{"formula": "Co", "sg": "No. 194", "case": "brittle cleavage on a (0001) plane containing an interstitial hydrogen layer, 9.56 H atoms/nm² (1 per 2 primitive surface cells), charge-neutral supercell, cleaved between atomic layers 1.98 Å apart", "xc": "RPBE on rescaled PBEsol geometries", "remark": "not checked against measurements", "rigid ΔW_sep per H atom (doped minus pure crystal) [eV]": -0.57, "maximum traction under rigid separation (estimated at the PBEsol peak-traction opening) [GPa]": 25.8, "relative shift of the maximum traction from the pure-crystal value, estimated at the opening of maximum traction in PBEsol [%]": -10.6}